In-Zn-O in the amorphous phase (In:Zn at. ratio 2:1), In atom (with a share of the trapped electrons; neighbours O at 2.08, 2.26, 2.26, 2.35 and 2.49 Å; nearest metal In at 3.02 Å; 2.81 Å from the defect) at interstitial H (charge -1; as a hydroxyl; nearest metals In at 2.6 Å, In at 2.8 Å, In at 2.8 Å, In at 2.8 Å and In at 3.2 Å) by HSE06 ΔSCF on r²SCAN geometries (remark: not checked against measurements; a learned potential made the glass; it may ionize in a larger cell; metals trap two of the electrons, and in HSE06 such forms are almost never as stable as charge +1; includes a lasting rearrangement of the glass; without the cell's charged background, about 0.2 eV higher per unit of positive charge) => core-level In 3d binding-energy shift (relative to its element's mean in the defect-free film) -0.44 eV
amorphous In-Ga-Zn oxide (In:Ga:Zn = 3:2:1), In atom (with a share of the trapped electrons; neighbours O at 2.11, 2.11, 2.21, 2.45 and 2.50 Å; nearest metal Ga at 3.05 Å; 3.49 Å from the defect) at interstitial H (charge -1; as a hydroxyl; nearest metals Ga at 2.5 Å, In at 2.7 Å, In at 2.9 Å, In at 2.9 Å and In at 3.0 Å) by LAK ΔSCF on r²SCAN geometries (remark: not checked against measurements; a learned potential made the glass; it may ionize in a larger cell; metals trap two of the electrons, and in HSE06 such forms are almost never as stable as charge +1; includes a lasting rearrangement of the glass; without the cell's charged background, about 0.2 eV higher per unit of positive charge) => core-level In 3d binding-energy shift (relative to its element's mean in the defect-free film) -0.59 eV